Q: What does r2SCAN meta-GGA give for TiNi2Pt9 (space group P4/mmm)?
A: The mean Bader charge on titanium atoms is 1.70 e, the mean Bader charge on nickel atoms is 0.52 e and the mean Bader charge on platinum atoms is -0.31 e.